Calculated properties

Calculations on Co3GaGe2 (space group P6/mmm) with MACE-MPA-0 (machine-learned potential) yield a frequency of the lowest Γ-point optical mode (negative values denote imaginary frequencies) of 118.6 cm-1.

Calculations on BaMgAgGa (space group R3m) with LAK yield a computed energy gap of 0.00 eV.

Calculations on Ba2Pd3P3 (space group Immm) with vdW-DF-C09 yield a near-Fermi-level density of states (DOS, window half-width ≈ 0.4 eV) of 0.372 states/eV per atom.

Calculations on C4H10N4O2 (space group P21/c) with DSH yield a computed lowest direct band-gap energy E_dir of 7.993 eV.

With DFT (LDA), we obtain for Pb2SnHf3O9 (space group Cmmm) (remark: doubtful) a hole effective mass (harmonic mean over directions) of 0.482 mₑ.

With rev-vdW-DF2, we obtain for TlI-type SnS (uniaxial [010] strain of -0.8%) a median energy of optical transitions of 2.449 eV, an energy difference ΔE with respect to the unstrained lattice of 0.317 meV atom⁻¹ and a uniaxial tensile stress (negative in compression) of -0.458 GPa.

Calculations on Ta5Nb3 (space group Im-3m) with DFT (r2SCAN) yield a frequency of the lowest Γ-point optical mode (negative values denote imaginary frequencies) of 97.66 cm-1.

Calculations on C5H4N2O2 (space group P21/m) (at 1 GPa) with HISS (remark: doubtful) yield a hole effective mass (harmonic mean over directions) of 6.572 mₑ.

With hybrid DFT (HSE06), we obtain for Y2C3N6 (space group R-3c) a computed lowest direct band-gap energy E_dir of 5.372 eV.

With MS0, we obtain for MnB4 (space group Pnnm) (+3% biaxial strain in the (100) plane, other dimensions held) a near-Fermi-level density of states (DOS, window half-width ≈ 0.2 eV) of 0.095 states/eV per atom, a degree of spin polarisation around EF of -13.90 % and a largest on-site spin moment of 0.667 Bohr magnetons.

Calculations on InGa3P3Sb (space group P3m1) with DFT (PBEsol) yield a frequency of the lowest Γ-point optical mode (negative values denote imaginary frequencies) of 41.39 cm-1.

With DFT (r2SCAN), we obtain for MnCuSn (space group Pnma) a near-Fermi-level density of states (DOS, window half-width ≈ 0.4 eV) of 0.493 states/eV per atom, a degree of spin polarisation around EF of -39.84 % and a largest on-site spin moment of 3.872 Bohr magnetons.

Calculations on MgCdCu3Sn (space group P63mc) with PET-OMAD-S (machine-learned potential) yield a G_VRH of 30.24 GPa, a VRH Young's modulus of 81.96 GPa, a c11 of 139.3 GPa, a c12 of 66.85 GPa, a c13 of 69.49 GPa and a c33 of 160.4 GPa.

Calculations on Ta4SnC2Te (space group P-6m2) with MS2 yield a near-Fermi-level density of states (DOS, window half-width ≈ 0.2 eV) of 0.434 states/eV per atom.

Calculations on HfIr5Al4 (space group P4/mmm) (uniaxial [001] strain of +2.25%) with TPSS yield a V/N of 14.4 Å³/atom.

Calculations on Pd7Pb (space group Fm-3m) with EAM (force field) yield a frequency of the lowest Γ-point optical mode (negative values denote imaginary frequencies) of 38.53 cm-1.

With r2SCAN+D3(BJ), we obtain for YBrClI (space group P-1) (-0.5% uniaxial strain along [010]) a lattice parameter along the a axis of 7.896 Å, a unit cell dimension b of 7.916 Å, a c of 7.982 Å, a mass density of 4.513 g/cm3, an average nearest-neighbour interatomic distance of 2.849 Å and a minimum first-shell distance around Cl of 2.700 Å.

Calculations on Zn5HgTe6 (space group P1) with DFT (PBEsol) yield a median energy of optical transitions of 2.988 eV.

With RPA@r2SCAN, we obtain for PdSi (space group F-43m) an energy difference ΔE with respect to the Pnma phase of 620.9 meV atom⁻¹.

With DFT (r2SCAN), we obtain for MnPtS2 (space group R-3m) (alternating spin-up and spin-down (0001) planes) (remark: doubtful: it includes the strain energy of another functional's geometry) an energy relative to the FM-initialized state of 26.94 meV per Mn atom.

Calculations on Sc2H2FBr3 (space group P3m1) (shear strain of +4.5% between the [11-20] and [0001] directions) with M06-SX yield a computed lowest direct band-gap energy E_dir of 4.573 eV.

Calculations on EuCoZn3 (space group Pm-3m) with SevenNet-l3i5 (machine-learned potential) (remark: without LO-TO splitting) yield an ω_max(Γ) of 326 cm-1.

Calculations on Bi2GeN (space group P63/mmc) with DFT (PBEsol) yield an enthalpy of formation of 0.55 eV per atom.

With hybrid DFT (HSE06), we obtain for Cs2K2HfS4 (space group C222) a computed energy gap of 3.54 eV.

With PET-OMat-S (machine-learned potential), we obtain for Cd5S3Se2 (space group Immm) (shear strain of +1.5% between the [001] and [100] directions) an energy difference ΔE with respect to the unstrained lattice of 0.551 meV atom⁻¹ and a shear stress component of 0.523 GPa.

With hybrid DFT (HSE06), we obtain for Ag2TiS2Te (space group Cmc21) a V/N of 25.7 Å³/atom.

With mBEEF, we obtain for Ga4NAs2P (space group R3m) a computed energy gap of 0.00 eV.

Calculations on ZrCo2In (space group Fm-3m) with PET-OMat-S (machine-learned potential) yield a bulk elastic modulus of 140 GPa.

Calculations on SnGeSi3 (space group C2/m) with DFT (r2SCAN) yield a conduction-band effective mass of 0.24 mₑ.

Calculations on CoCu3In4 (space group P4/mmm) with DFT (r2SCAN) yield a V/N of 16.4 Å³/atom.

Calculations on Ge2STe (space group R3m) (+0.75% biaxial strain parallel to (0001)) with HSE06@PBE yield a computed energy gap of 0.48 eV.

Calculations on Na3VSSe3 (space group R3m) with HSE12s yield a conduction-band effective mass of 2.86 mₑ.